We ran RPBE//r2SCAN+rVV10 on the reaction SiH4(g) → SiH3* + H* (dissociative adsorption) at the two atoms of one dimer (bare Si and bare Si) on clean Si0.25Ge0.75(001) surface with (2×1) periodicity (slab model with a 2.51 nm² lateral cell) (remark: r2SCAN+rVV10 missed its lab check on barriers; one random arrangement of the alloy) and found that its activation energy from the adsorbed state is 0.31 eV, its relative energy of the transition state (zero = separated reactants) is 0.38 eV, its reverse reaction barrier is 1.97 eV and its maximum uphill energy along the reaction pathway, from any state to any later one is 0.38 eV.
When the complex formed by a B substitutional and a N substitutional in c-silicon (charge -1, spin 1/2, about C3v symmetry, nucleus: Si with 4 Si at 2.36 to 2.39 Å, 8.16 Å from the atom with the most spin, mean of 6 alike) is calculated with PBEsol on HSE06 geometries (remark: sensitive to the k-mesh; rough, as it's sensitive to the k-mesh; the isotropic part lacks core polarization), the ²⁹Si Fermi contact term is -10.8 MHz and the b(²⁹Si) (A∥ = a + 2b) is -0.21 MHz.
When amorphous Ta2N (without spin) is calculated with PBEsol on rescaled r2SCAN cells (remark: not checked against measurements; a learned potential made the glass), the mass per unit volume is 15.10 g/cc.
We ran ωB97M-V/SMD//B3LYP-D4 on the H3PO4-mediated splitting of the Hf–O bond in the HfF3-OSi(OH)3 cluster model of hafnium silicate in aqueous media (3 additional explicit water molecules, 1 M etchant, pathway in which the metal first binds the incoming group) (remark: this method missed its lab check; no saddle was found, so a constrained structure stands in for it; includes the metal's uptake of water; the metal may hold too few waters; forms with a further bridge, which can be much lower, were left out) and found that its ΔG_TS1 relative to the sum of the isolated reactants (Hf–O bond making, T = 25 °C) is -30.6 kJ/mol and its ΔG(isolated reactants → Hf–O cleavage TS4) at 25 °C is -37.1 kJ/mol.
When MoO2Cl2 adsorbed on a full inhibitor layer of aniline (bound by aniline → C6H6N* + H*; 1.4 per nm²), less one molecule per cell, on SiO2 (amorphous, dried, strained exposed Si, 1.4 free OH/nm²) (1.45 nm² of surface per supercell) is calculated with r2SCAN+rVV10 (remark: not checked against measurements; one patch of a glass that a learned potential made; the slab has a lower form), the ΔE_ads for the molecularly adsorbed state (negative = stable) is -0.85 eV.
We ran transition-state theory with Eckart tunneling on ωB97M-V//ωB97X-D3(BJ) on the gas-phase ligand exchange MoOCl3 + SiH2I2 → MoOCl2I + SiH2ClI (remark: not checked against measurements) and found that its log10(k∞/cm³ molecule⁻¹ s⁻¹) at 100 °C is -20.2, its log10(k∞/cm³ molecule⁻¹ s⁻¹) at 200 °C is -19.4, its log10(k∞/cm³ molecule⁻¹ s⁻¹) at 300 °C is -18.8 and its log10(k∞/cm³ molecule⁻¹ s⁻¹) at 400 °C is -18.3.
When a freestanding HfO2 membrane with (101) faces and 8 cation layers, derived from the tetragonal P42/nmc polymorph (Miller indices referred to a 3.6 × 3.6 × 5.2 Å cell, clean surface) is calculated with r2SCAN+rVV10 (remark: not checked against measurements), the interlayer spacing between cation layers 1 and 2 (numbered from the surface, averaged over both faces) is 2.876 Å, the interlayer spacing between cation layers 2 and 3 (numbered from the surface, averaged over both faces) is 2.925 Å, the interlayer spacing between cation layers 3 and 4 (numbered from the surface, averaged over both faces) is 2.928 Å and the interlayer spacing between cation layers 4 and 5 (numbered from the surface, averaged over both faces) is 2.929 Å.
We ran a collision-limit estimate on PBE0-D3(BJ) on the gas-phase reaction W(NtBu)2F2 → W(NtBu)2F + F (remark: not checked against measurements) and found that its log10(k∞,max/s⁻¹) at 200 °C is -43.1, its log10(k∞,max/s⁻¹) at 300 °C is -32.3 and its log10(k∞,max/s⁻¹) at 400 °C is -24.8.
When an O atom (bonded to 2 In and 1 Zn at 1.94 to 2.14 Å) in amorphous In-Ga-Zn oxide (In:Ga:Zn = 3:1:2) (defect-free, quenched sample 5) is calculated with LAK on r2SCAN geometries (remark: such values missed their lab check; a learned potential made the glass; the sign means little, as η is near 1), the ¹⁷O quadrupolar coupling constant C_Q is -5.49 MHz.
We ran HISS on a vacancy of N in beta-Si3N4 (P63/m) (on the N site with 3 Si neighbours at a mean 1.74 Å, net spin 0 μB at charge -1 and 1 μB at charge -2, in a metastable form at charge -2) (remark: such values missed their lab check) and found that its vertical luminescence energy for conduction-band electron capture, initial defect charge -1 is 0.08 eV, its E_abs for electron photoemission to the conduction band from q = -2 (vertical) is 1.88 eV, its vertical emission energy for recombination of a valence band hole with the defect in charge state -2 is 4.74 eV and its Franck-Condon photoionization energy for hole release from charge -1 is 6.54 eV.
We ran r2SCAN+rVV10 on one Pt atom on free-standing monolayer 1H-MoSe2 with two Se vacancies, one in each face and as close as they can be (where it lands) and found that its QB(Pt) is -0.45 e, its Pt magnetic moment (Hirshfeld) is 0.00 μB, its net spin magnetization is 0 μB and its nearest-neighbour Pt–Mo distance is 2.62 Å.
When the aqueous cleavage of the Ge-O bond of GeH2(GeH3)-OH (a cluster model of germanium) by H3PO4 (3 further explicit waters, etchant at 1 mol/L, associative path) is calculated with ωB97M-V/C-PCM//B3LYP-D4 (remark: this method missed its lab check; no saddle was found, so a constrained structure stands in for it), the G(TS2) − G(separated reactants) for the Ge–O bond-breaking step at 25 °C is 15.0 kJ/mol.